First-principles data

orthorhombic AuCu5(100) slab in Cmmm, film 11.0 angstroms in thickness by EAM (force field) -> surface energy 1.48 J/m²
hexagonal AuGaZr(11-20) slab in P-6m2, film 4.3 angstroms in thickness by r²SCAN+SOC -> surface energy 1.64 J/m²
tetragonal TeZr3(110) slab in P4/mmm, film 7.8 angstroms in thickness by r²SCAN+D3(BJ)-ATM -> surface energy 1.53 J/m²
Zr4CN3 in P4/mmm, (110) surface, 11.5 Å film by DFT (LDA) (remark: doubtful: it includes the strain energy of another functional's geometry) -> surface energy 1.89 J/m²
orthorhombic Fe5Si(010) slab in Cmmm, film 11.8 angstroms in thickness by N12 (remark: doubtful: it includes the strain energy of another functional's geometry) -> surface energy 3.03 J/m²
tetragonal BiIn3Te4(100) slab in I4/mmm, film 9.4 angstroms in thickness by DFT-r2SCAN -> surface energy 0.25 J/m²
Mg2Cd3STe4 in Cm, (010) surface, 6.7 Å film by DFT-r2SCAN -> surface energy 0.36 J/m²
TaWMo2 in Immm, (010) surface, 4.5 Å film by r²SCAN+SOC -> surface energy 3.06 J/m²
C40 TiSi2 in P6222, (0001) surface, 10.9 Å film by HSE03 (remark: doubtful: it includes the strain energy of another functional's geometry) -> surface energy 2.00 J/m²
orthorhombic GeIrY(110) slab in Pnma, film 3.6 angstroms in thickness by optB88-vdW (remark: doubtful: it includes the strain energy of another functional's geometry) -> surface energy 1.83 J/m²
HfTa3Si2 in Fmm2, (110) surface, 6.6 Å film by DFT-r2SCAN -> surface energy 2.60 J/m²
tetragonal Ga3Nb4Ta(101) slab in I4/mcm, film 9.1 angstroms in thickness by DFT-PBEsol -> surface energy 2.34 J/m²
hexagonal IrLa3Pd2Sn3(10-10) slab in P-62m, film 13.1 angstroms in thickness by DFT-r2SCAN -> surface energy 1.09 J/m²
orthorhombic GeHfO8Sn2(010) slab in Immm, film 10.0 angstroms in thickness by LAK (remark: doubtful: it includes the strain energy of another functional's geometry) -> surface energy 1.26 J/m²
tetragonal Mg2ScZn(110) slab in P4mm, film 13.3 angstroms in thickness by r²SCAN-L (remark: doubtful: it includes the strain energy of another functional's geometry) -> surface energy 0.93 J/m²
tetragonal AlIn2Te4(101) slab in I-42m, film 5.7 angstroms in thickness by TM (remark: doubtful: it includes the strain energy of another functional's geometry) -> surface energy 0.24 J/m²
tetragonal Mo8Ru(110) slab in I4/mmm, film 19.8 angstroms in thickness by DFT-PBEsol -> surface energy 3.17 J/m²
hexagonal AsLi3(0001) slab in P63/mmc, film 11.7 angstroms in thickness by PET-MAD-S 1.6+D3(BJ) (machine-learned potential) -> surface energy 0.70 J/m²
tetragonal Bi4MgSr2Zn(100) slab in I-4m2, film 6.8 angstroms in thickness by DFT-HSE06 (remark: doubtful: it includes the strain energy of another functional's geometry) -> surface energy 0.63 J/m²
monoclinic BaCs2S4Sn2(010) slab in C2/m, film 6.2 angstroms in thickness by DFT-HSE06 -> surface energy 0.29 J/m²
TaNO in I41md, (110) surface, 9.7 Å film by HSEsol+SOC (remark: doubtful: it includes the strain energy of another functional's geometry) -> surface energy 1.97 J/m²
rhombohedral Al3As5BIn(11-20) slab in R3m, film 5.9 angstroms in thickness by PET-OMAD-S (machine-learned potential) -> surface energy 0.53 J/m²
hexagonal CaHgO2(11-20) slab in P63/mmc, film 5.3 angstroms in thickness by SOGGA (remark: doubtful: it includes the strain energy of another functional's geometry) -> surface energy 0.64 J/m²
tetragonal MnRh4Ti5(101) slab in P4/mmm, film 8.7 angstroms in thickness by DFT-PBEsol -> surface energy 2.71 J/m²